DFT results

With r2SCAN, we obtain for CsZnF4 (space group C2/c) a formation enthalpy of -2.36 eV per atom.
Calculations on BaAg6O4 (space group Pnna) with r2SCAN yield a number of electrons in occupied 4d states per Ag atom of 9.7, an occupied Ag 4d band center relative to the valence band maximum of -3.31 eV, a number of electrons in occupied 5p states per Ba atom of 5.9, an occupied Ba 5p band center relative to the valence band maximum of -11.33 eV, a number of electrons in occupied 2p states per O atom of 5.1 and an occupied O 2p band center relative to the valence band maximum of -3.08 eV.